Computed values

A neutral Se vacancy (site 3 of 4) in HfZrSn2S4Se4 in P3m1 (36-atom cell) was studied in rev-vdW-DF2, where its calculated widest gap near the Fermi level equals 0.212 eV and its calculated gap between filled and empty levels equals 0.212 eV.

Within MACE-MPA-0 (machine-learned potential), SrPbHfRuO₆ in Pmmm is found to have an energy of formation of -2.3 eV/atom.

Within PBEsol, Mo-site Ti in ordered W₀.₅Mo₀.₅N in Pmc2₁ (1 in 8) is found to have a density of states within about 0.4 eV of the Fermi level of 0.408 states/eV per atom.

Within r²SCAN, Nb₂CN in Imm2 is found to have a density of states within about 0.4 eV of the Fermi level of 0.482 states/eV per atom.

Within PBEsol, O-site Cl (next to 3 Al and 1 Ga) in beta-GaAlO₃ (16.7% Cl) (remark: doubtful: the k-mesh, or the interpolation on it, may be too coarse) is found to have a net spin moment of the cell of 0.111 μB and a largest spin moment on one atom of 0.037 μB.

zinc-blende Si₀.₅Ge₀.₅ in F-43m was studied in GFN1-xTB (tight binding), where its shear modulus (Hill average) equals 38.97 GPa, its Young's modulus (Hill average) equals 99.91 GPa, its energy of mixing from Si and Ge in the Fd-3m structure equals -50.24 meV/atom, its Poisson's ratio (Hill average) equals 0.282, its longitudinal speed of sound in a polycrystal equals 5.958 km/s and its transverse speed of sound in a polycrystal equals 3.284 km/s.

Within LDA, the (001) surface of rutile VO2 in P42/mnm (4.1 Å film) is found to have a mean distance to the nearest neighbour of 1.801 Å, a distance between the film's outermost nuclei of 2.635 Å and a shortest distance between two atoms of 1.796 Å.

ordered Ge₀.₇Si₀.₃ in Cm was studied in PBE, where its lattice constant a equals 6.942 Å, its lattice constant b equals 4.011 Å and its lattice constant c equals 16.51 Å.

Within SevenNet-l3i5 (machine-learned potential), the (11-20) face of ordered AlP₀.₅As₀.₅ in P3m1 (5.9 Å film) is found to have a surface energy of 0.8 J/m2.

Within PBEsol, AuSbTe2 in R3m is found to have an energy of formation of -0.1 eV/atom.

Neutral interstitial F in PbS in P6₃mc (36-atom cell, Pb-rich) was studied in SCAN (remark: doubtful: it includes the strain energy of another functional's geometry), where its defect formation energy equals -2.3 eV.

The (110) surface of Ru2Pt in C2/m (7.8 Å film) was studied in r²SCAN, where its work function equals 4.6 eV.

Within PET-OMAD-S (machine-learned potential), W2GeSi3 in Amm2 is found to have a bulk modulus of 208 GPa.

LiGeNbO₅ in Pnma was studied in PBE, where its calculated widest gap near the Fermi level equals 3.531 eV and its calculated gap between filled and empty levels equals 3.531 eV.

The (101) face of Y₂BiO₂ in I4/mmm (7.4 Å film) was studied in r²SCAN, where its surface energy equals 1.0 J/m2.

Within vdW-DF, TiC in R-3m (under +3% of biaxial strain in the (111) plane) is found to have a density of states within about 0.4 eV of the Fermi level of 0.155 states/eV per atom.